Computed values

| Formula | Method | Remark | Rate per path of exchange with a surface atom (25 °C) [s⁻¹] | Rate per path of exchange with a surface atom (100 °C) [s⁻¹] | Rate per path of exchange with a surface atom (250 °C) [s⁻¹] | Rate per path of exchange with a surface atom (400 °C) [s⁻¹] |
|---|---|---|---|---|---|---|
| single W adatom on the Cu(100) surface alloy with 25 at.% Ga in the outermost layer | transition-state theory on RPBE with r2SCAN+rVV10's prefactor | not checked against measurements; the adatom is metastable, as it's lower once it enters or rearranges the surface; functionals disagree on its spin; the added element's arrangement is assumed; the prefactor is assumed, and may be tenfold off | 1.4e+08 | 9.6e+08 | 8.9e+09 | 3.1e+10 |
| single Pt atom adsorbed on the Al(111) surface at a biaxial tensile strain of 1.5% | transition-state theory on RPBE | not checked against measurements; the adatom is metastable, as it's lower once it enters or rearranges the surface; the prefactor is assumed, and may be tenfold off | 1.6e+09 | 1.1e+10 | 9.9e+10 | 3.6e+11 |